Computed values

Crystal, Case, Method, CBM depth below vacuum [eV]
Pd2GeO6, "F(O) defect (next to 2 Ge and 1 Pd) in a sheet, substituted fraction x = 1/30", DFT-PBEsol, 6.23